1. KRh6B4 (potassium rhodium boride) (space group #191), at: M: r2SCAN, harmonic lowest optical phonon frequency ω_opt(Γ) in r2SCAN (< 0 if imaginary) -70 cm-1, maximum Γ-point phonon frequency ω_max (r²SCAN, no non-analytic term correction) 705 cm-1, lowest cell-doubling phonon frequency (r2SCAN, negative if imaginary) -84 cm-1, r2SCAN most negative phonon frequency (0 if no imaginary modes) -84 cm-1, highest phonon frequency calculated with r2SCAN 705 cm-1, DFT-r2SCAN lowest phonon wavenumber at q = M (negative for an imaginary mode) -84 cm-1
2. Cr4GaAlC2 (chromium gallium aluminum carbide) (space group #187): r2SCAN, harmonic lowest optical phonon frequency ω_opt(Γ) in r2SCAN (< 0 if imaginary) 92 cm-1, maximum Γ-point phonon frequency ω_max (r²SCAN, no non-analytic term correction) 659 cm-1, lowest cell-doubling phonon frequency (r2SCAN, negative if imaginary) 52 cm-1, r2SCAN most negative phonon frequency (0 if no imaginary modes) 0 cm-1, highest phonon frequency calculated with r2SCAN 695 cm-1, avg. phonon freq. (DFT, r2SCAN) 339 cm-1
3. Y2ZnAl3 (space group R-3m): r2SCAN, harmonic lowest optical phonon frequency ω_opt(Γ) in r2SCAN (< 0 if imaginary) 124 cm-1, maximum Γ-point phonon frequency ω_max (r²SCAN, no non-analytic term correction) 374 cm-1, lowest cell-doubling phonon frequency (r2SCAN, negative if imaginary) 100 cm-1, r2SCAN most negative phonon frequency (0 if no imaginary modes) 0 cm-1, highest phonon frequency calculated with r2SCAN 374 cm-1, avg. phonon freq. (DFT, r2SCAN) 187 cm-1
4. MgHg2 intermetallic (space group #139): r2SCAN, harmonic lowest optical phonon frequency ω_opt(Γ) in r2SCAN (< 0 if imaginary) 63 cm-1, maximum Γ-point phonon frequency ω_max (r²SCAN, no non-analytic term correction) 208 cm-1, lowest cell-doubling phonon frequency (r2SCAN, negative if imaginary) 25 cm-1, r2SCAN most negative phonon frequency (0 if no imaginary modes) 0 cm-1, highest phonon frequency calculated with r2SCAN 221 cm-1, avg. phonon freq. (DFT, r2SCAN) 90 cm-1
5. KTa3O8 (potassium tantalum oxide) (space group #14): r2SCAN, harmonic lowest optical phonon frequency ω_opt(Γ) in r2SCAN (< 0 if imaginary) 41 cm-1, maximum Γ-point phonon frequency ω_max (r²SCAN, no non-analytic term correction) 930 cm-1, lowest cell-doubling phonon frequency (r2SCAN, negative if imaginary) 23 cm-1, r2SCAN most negative phonon frequency (0 if no imaginary modes) 0 cm-1, highest phonon frequency calculated with r2SCAN 935 cm-1, avg. phonon freq. (DFT, r2SCAN) 364 cm-1
6. CsCuO (cesium copper oxide) (space group #63): r2SCAN+rVV10, harmonic lowest optical phonon frequency ω_opt(Γ) in r2SCAN (< 0 if imaginary) 44 cm-1, maximum Γ-point phonon frequency ω_max (r²SCAN, no non-analytic term correction) 633 cm-1, lowest cell-doubling phonon frequency (r2SCAN, negative if imaginary) 23 cm-1, r2SCAN most negative phonon frequency (0 if no imaginary modes) 0 cm-1, highest phonon frequency calculated with r2SCAN 657 cm-1, avg. phonon freq. (DFT, r2SCAN) 211 cm-1
7. BaSr2Ti2O7 (barium strontium titanium oxide) (space group #139): r2SCAN, harmonic lowest optical phonon frequency ω_opt(Γ) in r2SCAN (< 0 if imaginary) 27 cm-1, maximum Γ-point phonon frequency ω_max (r²SCAN, no non-analytic term correction) 638 cm-1, lowest cell-doubling phonon frequency (r2SCAN, negative if imaginary) 21 cm-1, r2SCAN most negative phonon frequency (0 if no imaginary modes) 0 cm-1, highest phonon frequency calculated with r2SCAN 775 cm-1, avg. phonon freq. (DFT, r2SCAN) 300 cm-1
8. MgZn2N2 (space group P-3m1): r2SCAN, harmonic lowest optical phonon frequency ω_opt(Γ) in r2SCAN (< 0 if imaginary) 146 cm-1, maximum Γ-point phonon frequency ω_max (r²SCAN, no non-analytic term correction) 449 cm-1, lowest cell-doubling phonon frequency (r2SCAN, negative if imaginary) 39 cm-1, r2SCAN most negative phonon frequency (0 if no imaginary modes) 0 cm-1, highest phonon frequency calculated with r2SCAN 617 cm-1, avg. phonon freq. (DFT, r2SCAN) 300 cm-1